Calculated properties

Crystal	Symmetry	Case	Functional	Remark	Electron affinity [eV]
LiO2	Pbca	(001) surface, 3.7 Å film	HSE06	-	4.91
(110) orthorhombic CuScSrSeTe₂ surface	Cmcm	4.0 Å thick film	r²SCAN	-	3.84
(112̄0) hexagonal PdY₂As₂ surface	P6₃mc	6.4 Å thick film	PBEsol	-	3.88
(101̄1) quartz-type GeO₂ surface	-	3.4 Å thick film	r2SCAN+D3(BJ)	-	5.79
(010) orthorhombic Sn₂MgSb₂ surface	Cmc2₁	8.6 Å thick film	HSE03	doubtful: this k-mesh is coarse for a metal	4.26
Pb6STe5	P-3m1	(10-10) surface, 7.8 Å film	r²SCAN	-	4.13
tetragonal MoCu₂Se₄	I4̄2m	two-dimensional (2D) nanosheet, 2L	r²SCAN	-	4.37
(110) tetragonal PdSrTe surface	I4₁md	18.8 Å thick film	r2SCAN+rVV10	-	3.22
(110) orthorhombic InLiK₂As₂ surface	Cmce	4.9 Å thick film	r²SCAN	-	2.45
HfAg₂Cl₆	-	Pb(Ag) in a sheet, 1 of 8 replaced	HISS	-	3.58
(101̄0) trigonal GaSiO₃ surface	P3̄1m	8.1 Å thick film	PBEsol	-	4.37
In2SnTeO8	Cmmm	(010) surface, 7.0 Å film	r²SCAN	-	5.97
ZnIn2S4	R3m	sheet, 1 layer	HSE06+D3(BJ)	doubtful	3.90
monoclinic Hf₂SSe₃	P2₁/m	two-dimensional (2D) nanosheet, layer number N = 1	TASK	-	4.52
(001) orthorhombic AlBiO₃ surface	Pcca	14.7 Å thick film	r²SCAN	-	3.64
monoclinic AgNCO	P2₁/m	two-dimensional (2D) nanosheet, layer number N = 1	r2SCAN+D4	-	4.12
(010) monoclinic BiFePb₂O₆ surface	C2/m	8.5 Å thick film	HSE06	not the ground state	4.64
(100) monoclinic Sc₂YN₃ surface	P2₁/m	16.9 Å thick film	HISS	-	2.47
(101̄0) rhombohedral RbBS₂ surface	R3̄c	7.6 Å thick film	PBEsol	-	2.01
hexagonal TiS₂	P6₃mc	two-dimensional (2D) nanosheet, 2L	optPBE-vdW	doubtful: the smearing may have much effect on the result	5.95
(001) monoclinic Pb₂SO₄F₂ surface	C2/c	16.4 Å thick film	PBEsol	-	2.04
SiAs₂	-	neutral V(Si) (site 1 of 2) in a sheet, 48-atom supercell	HSE06	-	4.56
triclinic ReNbS₄	P1̄	two-dimensional (2D) nanosheet, layer number N = 1	MVS	-	6.07
(100) tetragonal TaCaNO₂ surface	I4/mcm	8.1 Å thick film	HSE06	-	2.94